First-principles data

- Zn3SSe2 in Immm: TPSS (remark: doubtful: it includes the strain energy of another functional's geometry) energy of formation -0.46 eV per atom
- Pd2Ag3Cu2Ga in Pmmm: DFT-PBEsol calculated band gap 0.00 eV